Calculated properties

Calculations on the (101̄0) face of Nb₂FeGa₃ [P6₃/mmc] (8.7 Å film) with HSE06 yield a density of states within about 0.2 eV of the Fermi level of 0.311 states/eV per atom and a spin polarisation near the Fermi level of -9.17 %. Calculations on the (100) face of SrHfPt [P4/nmm] (11.7 Å film) with LDA yield a density of states within about 0.2 eV of the Fermi level of 1.166 states/eV per atom. With PBEsol, we obtain for LuAu₄ [I4/m] a density of states within about 0.2 eV of the Fermi level of 0.261 states/eV per atom. Calculations on the (100) face of UCuPO [P4/nmm] (7.4 Å film) with PBEsol yield a density of states within about 0.2 eV of the Fermi level of 1.215 states/eV per atom, a spin polarisation near the Fermi level of 90.30 % and a largest spin moment on one atom of 1.546 μB. With r²SCAN, we obtain for a (110) slab of Pt₄Pd₅Zn₄ (about 14 Å thick (on the ordered crystal's own axes), with Ni for the outermost Pt) a density of states within about 0.2 eV of the Fermi level of 0.505 states/eV per atom and a spin polarisation near the Fermi level of -15.00 %. Calculations on the (100) face of ThPt₂ [I4/mmm] (6.2 Å film) with PBEsol (remark: doubtful) yield a density of states within about 0.2 eV of the Fermi level of 0.431 states/eV per atom. Calculations on the (112̄0) face of MoRuGe [P6̄m2] (8.4 Å film) with PBEsol yield a density of states within about 0.2 eV of the Fermi level of 0.892 states/eV per atom. With r²SCAN, we obtain for ErAgTe₂ [P4̄2₁m] a density of states within about 0.2 eV of the Fermi level of 0.790 states/eV per atom, a spin polarisation near the Fermi level of -85.17 % and a largest spin moment on one atom of 2.762 μB. With r2SCAN+SOC, we obtain for the (100) face of ScZrTiAl [P4/nmm] (6.2 Å film) a density of states within about 0.2 eV of the Fermi level of 1.449 states/eV per atom. Calculations on the (110) face of RuPdAs [F4̄3m] (6.1 Å film) with HSEsol+SOC yield a density of states within about 0.2 eV of the Fermi level of 0.365 states/eV per atom. With BEEF-vdW, we obtain for the (100) surface of Mg7Sn [I4/mmm] (11.2 Å film) (remark: doubtful) a density of states within about 0.2 eV of the Fermi level of 0.483 states/eV per atom. With TASK, we obtain for the (110) face of MnAl₄ [I4/m] (8.8 Å film) a density of states within about 0.2 eV of the Fermi level of 0.404 states/eV per atom, a spin polarisation near the Fermi level of -14.25 % and a largest spin moment on one atom of 3.407 μB. Calculations on a freestanding sheet of MoVS₃Se [Cm] (2 layers) with rVV10 yield a density of states within about 0.2 eV of the Fermi level of 0.608 states/eV per atom. With HISS, we obtain for the (100) face of TiPt₃ [I4/mmm] (7.8 Å film) a density of states within about 0.2 eV of the Fermi level of 0.430 states/eV per atom. Calculations on a (0001) slab of NbCo₃ (about 14 Å thick, with Cu for the outermost Co) with PBEsol yield a density of states within about 0.2 eV of the Fermi level of 0.678 states/eV per atom, a spin polarisation near the Fermi level of -1.93 % and a largest spin moment on one atom of 0.549 μB. Calculations on the (110) face of Pt₃Au [Pmmm] (4.6 Å film) with r²SCAN (remark: doubtful) yield a density of states within about 0.2 eV of the Fermi level of 1.551 states/eV per atom.